Computed values

[RPBE//rev-vdW-DF2] Ni–CO bond cleavage in adsorbed Ni(CO), giving Ni* + CO*, on Ni/Si-terminated NiSi(111): activation barrier from the adsorbed reactant = 1.40 eV
[RPBE//rev-vdW-DF2] reaction CH4* → CH3* + H* on Si-terminated ZrSi2(021) (axes c < a < b): activation barrier from the adsorbed reactant = 1.52 eV, energy of the transition state relative to the gas-phase reactant = 1.57 eV
[optB88-vdW//rev-vdW-DF2] reaction AlH(iPr-amd)* → AlH* + iPr-amd* on Al-terminated θ-CuAl2(001), iPr-amd: N,N'-diisopropylacetamidinate (remark: the same calculation in rev-vdW-DF2 missed its lab check; the saddle has no imaginary mode on a rigid slab): activation barrier from the adsorbed reactant = 1.18 eV
[RPBE//rev-vdW-DF2] reaction CH3CH(CH3)NC(CH3)(O)NCH(CH3)CH3* → iPr-amd* + O* on Cu(111), iPr-amd: N,N'-diisopropylacetamidinate: activation barrier from the adsorbed reactant = 0.15 eV
[optB88-vdW//rev-vdW-DF2] CH3C(CH2)OH(ads) → CH3C(CH)OH(ads) + H(ads) on the Ir(111) surface (remark: the same calculation in rev-vdW-DF2 missed its lab check): activation barrier from the adsorbed reactant = 0.64 eV, energy of the transition state relative to the gas-phase reactant = -0.89 eV
[RPBE//rev-vdW-DF2] *HCOOH → *COOH + *H on Mo(110) predosed with bromine to 5.3 atoms nm⁻², cell cross-section 1.12 nm^2 (remark: the layer rearranges into a higher form than its reference, and a lower one may exist; the barrier may be too high, as the path starts above the reactants' lowest state; the reactant is unbound in this method, so this means little): activation barrier from the adsorbed reactant = 0.27 eV
[RPBE//rev-vdW-DF2] C6* chain scission to CCCCC* and C* over Si-terminated Mo3Si(110), chain-C6: a chain of bare carbon atoms: activation barrier from the adsorbed reactant = 1.06 eV
[r²SCAN+rVV10//rev-vdW-DF2] SiFI_ad → SiI_ad + F_ad on PtSi (011) (Si-terminated, axes b < a < c) (remark: the same calculation in rev-vdW-DF2 missed its lab check): activation barrier from the adsorbed reactant = 0.58 eV
[r²SCAN+rVV10//rev-vdW-DF2] the reaction CH3Cl* → CH3* + Cl* on Al-terminated Al3Ti(110) (remark: the same calculation in rev-vdW-DF2 missed its lab check): activation barrier from the adsorbed reactant = 0.83 eV, energy of the transition state relative to the gas-phase reactant = 0.50 eV
[optB88-vdW//rev-vdW-DF2] reaction Mo((CH3)3CN)2(N(CH3)2)2(NH3)* → Mo((CH3)3CN)2(N(CH3)2)2* + NH3* on Mo/N-terminated β-Mo2N(001) (remark: the same calculation in rev-vdW-DF2 missed its lab check; the program warned about an electronic state): activation barrier from the adsorbed reactant = 0.45 eV
[RPBE//rev-vdW-DF2] reaction Si2H6* → 2 SiH3* on Si-terminated C54-TiSi2(111) precovered with 3.7 N(CH3)2 per nm², cell cross-section 1.36 nm^2 (remark: an adsorbed state may be short-lived; it may split as it lands; the layer rearranges into a higher form than its reference, and a lower one may exist; the reactant is unbound in this method, so this means little): activation barrier from the adsorbed reactant = 1.67 eV
[r²SCAN+rVV10//rev-vdW-DF2] *SiCl2OCH3 → *CH3O + *SiCl2 on the Si-terminated (10-12) facet of NbSi2 (remark: the same calculation in rev-vdW-DF2 missed its lab check): activation barrier from the adsorbed reactant = 0.61 eV
[r²SCAN+rVV10//rev-vdW-DF2] surface decomposition of MoO2* to MoO* + O* on the Si termination of tetragonal-phase MoSi2(112) (remark: the same calculation in rev-vdW-DF2 missed its lab check; a much lower path may exist): activation barrier from the adsorbed reactant = 1.35 eV
[optB88-vdW//rev-vdW-DF2] W(CH3)(ads) → W(CH2)(ads) + H(ads) on the W(110) surface (remark: the same calculation in rev-vdW-DF2 missed its lab check): activation barrier from the adsorbed reactant = 0.49 eV
[r²SCAN+rVV10//rev-vdW-DF2] the reaction AlH(CH3)Cl* → AlH(CH3)* + Cl* on Al/Sc-terminated Al3Sc(111) (remark: the same calculation in rev-vdW-DF2 missed its lab check): activation barrier from the adsorbed reactant = 0.10 eV, energy of the transition state relative to the gas-phase reactant = -1.77 eV
[rev-vdW-DF2] reaction Ru(Me-amd)(CO)* → Ru(CO)* + Me-amd* on Ru(10-15), Me-amd: N,N'-dimethylacetamidinate (remark: this method missed its lab check): activation barrier from the adsorbed reactant = 0.54 eV
[optB88-vdW//rev-vdW-DF2] CH3C_ads → CH2C_ads + H_ads on silicon-terminated NiSi2(111) (remark: the same calculation in rev-vdW-DF2 missed its lab check): activation barrier from the adsorbed reactant = 1.00 eV
[RPBE//rev-vdW-DF2] reaction Ta(N(CH3)2)(NH3)* → Ta(HN(CH3)2)(NH2)* on N-terminated ε-TaN(10-11): activation barrier from the adsorbed reactant = 0.88 eV
[r²SCAN+rVV10//rev-vdW-DF2] the reaction CH2CNHC* → CH2CNC* + H* on Co(0001) (remark: the same calculation in rev-vdW-DF2 missed its lab check): activation barrier from the adsorbed reactant = 1.22 eV
[rev-vdW-DF2] Ir(C2H5)(CO)3(ads) → Ir(CO)3(ads) + C2H5(ads) on mixed-terminated (Al/Ir) IrAl(110) (remark: this method missed its lab check): activation barrier from the adsorbed reactant = 1.15 eV
[RPBE//rev-vdW-DF2] *CH3NC(CH3)NCH → *CH3NC(CH3)N + *CH on the Al-terminated (100) facet of RuAl: activation barrier from the adsorbed reactant = 0.91 eV
[optB88-vdW//rev-vdW-DF2] the reaction NCH2CH2N* → NCH2CHN* + H* on Al/Ni-terminated NiAl(110) (remark: the same calculation in rev-vdW-DF2 missed its lab check): activation barrier from the adsorbed reactant = 0.98 eV
[RPBE//rev-vdW-DF2] reaction Ti(CH3CH(CH3)O)3(NH)* → Ti(CH3CH(CH3)O)3* + NH* on N/Ti-terminated TiN(100): activation barrier from the adsorbed reactant = 2.00 eV
[optB88-vdW//rev-vdW-DF2] the reaction CO* → C* + O* on Co/Si-terminated CoSi2(110) (remark: the same calculation in rev-vdW-DF2 missed its lab check; a much lower path may exist): activation barrier from the adsorbed reactant = 2.07 eV, energy of the transition state relative to the gas-phase reactant = 0.36 eV
[r²SCAN+rVV10//rev-vdW-DF2] the reaction Rh(CF3C(O)CC(CF3)O)* → Rh* + CF3C(O)CC(CF3)O* on Rh(211) (remark: the same calculation in rev-vdW-DF2 missed its lab check; an earlier saddle may be higher; the slab's lower magnetic state isn't used): activation barrier from the adsorbed reactant = 0.50 eV
[optB88-vdW//rev-vdW-DF2] dissociation step C2(a) → 2 C(a) on RhAl(110) with an outermost layer of Al and Rh atoms (remark: the same calculation in rev-vdW-DF2 missed its lab check; only an estimate, as no saddle converged): activation barrier from the adsorbed reactant = 2.84 eV
[r²SCAN+rVV10//rev-vdW-DF2] the reaction SiBr3CH3* → SiBr2CH3* + Br* on Si-terminated TiSi(210) (axes b < c < a) (remark: the same calculation in rev-vdW-DF2 missed its lab check): activation barrier from the adsorbed reactant = 0.22 eV, energy of the transition state relative to the gas-phase reactant = -0.56 eV
[optB88-vdW//rev-vdW-DF2] AlH2(N(CH3)3)* → AlH2* + N(CH3)3* on the Ni(111) surface (remark: the same calculation in rev-vdW-DF2 missed its lab check; only an estimate, as no saddle converged; a reactant or product has no intact minimum; further bonds break past the saddle): activation barrier from the adsorbed reactant = 1.15 eV
[RPBE//rev-vdW-DF2] decomposition of adsorbed Ta(cyclo[CCHCHCHCH])(CO)4 to adsorbed Ta(CO)4 and adsorbed cyclo[CCHCHCHCH] on the silicon-terminated (10-12) surface of TaSi2 (remark: the surface itself rearranges; the barrier may be far too high, as the path may not begin at the reactant's lowest pose): activation barrier from the adsorbed reactant = 0.30 eV
[optB88-vdW//rev-vdW-DF2] surface dissociation step CHCCHCC* + * → CCCHCC* + H* on Al/Co-terminated CoAl(110) (remark: the same calculation in rev-vdW-DF2 missed its lab check): activation barrier from the adsorbed reactant = 1.06 eV
[optB88-vdW//rev-vdW-DF2] reaction (Cp)* → CHCHCHCHCH* on Ni-terminated δ-Ni2Si(100) (axes b < a < c) (remark: the same calculation in rev-vdW-DF2 missed its lab check): activation barrier from the adsorbed reactant = 1.10 eV